First-principles data

- single Fe atom on freestanding monolayer 1H-MoSe$_2$ with one Mo and three adjacent Se atoms removed from the upper face, adsorption site on approach from below: r²SCAN+rVV10 Bader charge of Fe 0.61 e, Hirshfeld moment of Fe 2.88 μB, net spin moment 2 μB, shortest Fe-Se distance 2.34 Å, shortest Fe-Mo distance 3.02 Å
- Ta$_2$N (space group P$\bar{3}$1m), migration of the iron interstitial: r2SCAN meta-GGA Bader charge of Fe (at the transition state) -0.87 e, magnetic moment of Fe (at the transition state) 1.00 μB, relaxation volume (at the transition state) 12.9 Å³, shortest Fe-Ta distance (at the transition state) 2.06 Å
- TaB$_2$ (space group P6/mmm), iron diffusion by exchange with a vacancy, on the Ta sublattice, in a pair with one Ta vacancy: r2SCAN meta-GGA Bader charge of Fe (at the transition state) 0.30 e, magnetic moment of Fe (at the transition state) 1.45 μB, relaxation volume (at the transition state) 0.5 Å³, shortest Fe-B distance (at the transition state) 2.05 Å, shortest Fe-Ta distance (at the transition state) 2.53 Å
- Ag (space group Fm$\bar{3}$m), iron at a substitutional site (Fe$_{Ag}$): r2SCAN meta-GGA Bader charge of Fe 0.52 e, magnetic moment of Fe 3.15 μB, shortest Fe-Ag distance 2.85 Å
- Fe interstitial in carbon-doped oxide (SiCOH) with CH3:Si = 2:3, charge state +2, ground-state site in each structural model, averaged over models: r2SCAN meta-GGA (remark: the glass is a bond-switching model) Bader charge of Fe 1.48 e, net spin moment 4 μB